First-principles data

a-InGaZnO4 cooled at a rate of 270 × 10¹² K/s, Zn atom (neighbours O at 1.92, 1.95 and 1.97 Å; H at 1.71 Å; nearest metal In at 2.90 Å; 1.71 Å from the defect) at interstitial H (charge -1; as H on metal; nearest metals Zn at 1.7 Å, In at 1.9 Å, Ga at 2.9 Å, In at 3.1 Å and Ga at 3.5 Å); r2SCAN (remark: such values missed their lab check; a learned potential made the glass; usually not the lowest form at this charge; includes a lasting rearrangement of the glass); quadrupole coupling C_Q of ⁶⁷Zn: 14.6 MHz; field-gradient asymmetry η: 0.51
a-InGaZnO (In:Ga:Zn = 1:1:4), Zn atom (bonded to 4 O; 2.62 Å from the defect) at an O vacancy holding two H (charge +2; as one H on metal and a hydroxyl; the missing O was bonded to 2 Ga and 1 Zn; nearest metals Ga at 1.8 Å, Zn at 1.9 Å, Ga at 2.0 Å, Ga at 3.2 Å and Ga at 3.4 Å); HSE06 on r2SCAN geometries (remark: such values missed their lab check; a learned potential made the glass); quadrupole coupling C_Q of ⁶⁷Zn: 19.7 MHz
a-InGaZnO (In:Ga:Zn = 1:3:6), Zn atom (bonded to 4 O and 1 H; to 5 O without the defect; 1.68 Å from the defect) at an O vacancy holding two H (charge 0; as two H on metals; the missing O was bonded to 1 Ga and 3 Zn; nearest metals Ga at 1.9 Å, Zn at 2.0 Å, Zn at 2.0 Å, Zn at 2.3 Å and Ga at 3.4 Å); HSE06 on r2SCAN geometries (remark: such values missed their lab check; a learned potential made the glass); quadrupole coupling C_Q of ⁶⁷Zn: 18.5 MHz